- RbKReF₆ [P3̄1c, trigonal]: r²SCAN shifted to the HSE06 gap energy at which direct absorption first reaches 1 per micrometre 5.95 eV, calculated onset–gap separation (E_onset − E_gap) 1.83 eV, energy at which direct absorption first reaches 10 per micrometre 7.73 eV, linear absorption coefficient (direct transitions, 589 nm) 0.00 per μm, theoretical maximum power conversion efficiency of a 0.5 μm thick solar cell from direct absorption 0.0 %
- PdScF6 [P-1]: r²SCAN shifted to the HSE06 gap energy at which direct absorption first reaches 1 per micrometre 2.92 eV, calculated onset–gap separation (E_onset − E_gap) 0.12 eV, energy at which direct absorption first reaches 10 per micrometre 3.52 eV, linear absorption coefficient (direct transitions, 589 nm) 0.00 per μm, theoretical maximum power conversion efficiency of a 0.5 μm thick solar cell from direct absorption 2.7 %
- CeB₂O₄Cl [P1̄, triclinic]: r²SCAN+U shifted to the HSE06 gap energy at which direct absorption first reaches 1 per micrometre 6.58 eV, calculated onset–gap separation (E_onset − E_gap) 1.99 eV, energy at which direct absorption first reaches 10 per micrometre 7.53 eV, linear absorption coefficient (direct transitions, 589 nm) 0.00 per μm, theoretical maximum power conversion efficiency of a 0.5 μm thick solar cell from direct absorption 0.0 %
- C3H4BrCdN3S [P21/c]: r²SCAN+rVV10 shifted to the HSE06 gap energy at which direct absorption first reaches 1 per micrometre 4.67 eV, calculated onset–gap separation (E_onset − E_gap) 0.18 eV, energy at which direct absorption first reaches 10 per micrometre 4.84 eV, linear absorption coefficient (direct transitions, 589 nm) 0.00 per μm, theoretical maximum power conversion efficiency of a 0.5 μm thick solar cell from direct absorption 0.0 %
- Rb₂GeOSe₂ [P1̄, triclinic]: r²SCAN+rVV10 shifted to the HSE06 gap energy at which direct absorption first reaches 1 per micrometre 3.59 eV, calculated onset–gap separation (E_onset − E_gap) 0.30 eV, energy at which direct absorption first reaches 10 per micrometre 4.07 eV, linear absorption coefficient (direct transitions, 589 nm) 0.00 per μm, theoretical maximum power conversion efficiency of a 0.5 μm thick solar cell from direct absorption 0.9 %
- C₉H₁₁FN₆O₂ [P1̄, triclinic]: r²SCAN+rVV10 shifted to the HSE06 gap energy at which direct absorption first reaches 1 per micrometre 4.26 eV, calculated onset–gap separation (E_onset − E_gap) 0.03 eV, energy at which direct absorption first reaches 10 per micrometre 4.40 eV, linear absorption coefficient (direct transitions, 589 nm) 0.00 per μm, theoretical maximum power conversion efficiency of a 0.5 μm thick solar cell from direct absorption 0.0 %
- 8H-SiC [P6₃mc, hexagonal]: r²SCAN shifted to the HSE06 gap energy at which direct absorption first reaches 1 per micrometre 4.36 eV, calculated onset–gap separation (E_onset − E_gap) 1.71 eV, energy at which direct absorption first reaches 10 per micrometre 5.65 eV, linear absorption coefficient (direct transitions, 589 nm) 0.00 per μm, theoretical maximum power conversion efficiency of a 0.5 μm thick solar cell from direct absorption 0.0 %
- LuGeO₃Cl [C2/m, monoclinic]: r²SCAN shifted to the HSE06 gap energy at which direct absorption first reaches 1 per micrometre 5.98 eV, calculated onset–gap separation (E_onset − E_gap) 0.14 eV, energy at which direct absorption first reaches 10 per micrometre 6.61 eV, linear absorption coefficient (direct transitions, 589 nm) 0.00 per μm, theoretical maximum power conversion efficiency of a 0.5 μm thick solar cell from direct absorption 0.0 %